Compound  Space group  Case  Theory  Remark  Result
SrTeO<sub>4</sub>  Pbcn, no. 60  -  r²SCAN  -  lattice contribution to the thermal conductivity along a at room temperature (Boltzmann transport, r2SCAN functional) 3.26 W/mK; κ<sub>L</sub> along b at room temperature (r2SCAN, phonon BTE) 1.80 W/mK; c-axis κ<sub>lat</sub> at room temperature from first-principles Boltzmann transport (r²SCAN) 3.95 W/mK; κ-weighted median phonon MFP (r2SCAN, BTE, 300 K) 21.2 nm; isotope-pure κ<sub>ph</sub> at room temperature, averaged over directions (BTE, r2SCAN) 3.04 W/mK; 4-phonon to total scattering rate ratio for heat-carrying modes (phonon BTE, r2SCAN, 300 K) 6.0 %
PaOI<sub>2</sub>  R3m, no. 160  -  r2SCAN+rVV10  the magnetic order is undecided  magnetic moment per atom 0.25 Bohr magnetons per atom
V3N2  R-3c  (10-14) surface  r²SCAN  -  E<sub>surf</sub> 2.53 J m⁻²
CuCd<sub>2</sub>AlTe<sub>4</sub>  I-4, no. 82  -  r2SCAN+rVV10  -  D<sub>calc</sub> 5.61 g/cc; energy above the lowest-energy combination of other phases 3 meV per atom; energy of cohesion 3.02 eV per atom
CoRu<sub>3</sub>  P6<sub>3</sub>/mmc, no. 194  -  G0W0@r2SCAN  -  hot-electron lifetime at 2 eV (G0W0) 3.9 fs; hot-electron inelastic mean free path at 2 eV calculated with G0W0 1.75 nm; hot-electron inelastic mean free path at 5 eV calculated with G0W0 1.6 nm; hot-hole lifetime at 2 eV (G0W0) 5.5 fs; inelastic mean free path (IMFP) of 2 eV holes from G₀W₀ 1.0 nm
KYCu<sub>2</sub>P<sub>2</sub>  P-3m1, no. 164  -  PBEsol  -  bulk resistivity at room temperature 45.8 micro-ohm cm
perovskite CaHfO<sub>3</sub>  -  -  r²SCAN  -  D<sub>calc</sub> 6.99 g/cc; energy above the lowest-energy combination of other phases -38 meV per atom; energy of cohesion 7.07 eV per atom
Ba<sub>3</sub>SnN  P4/mmm, no. 123  -  HSE06  -  magnetic moment per atom 0.06 Bohr magnetons per atom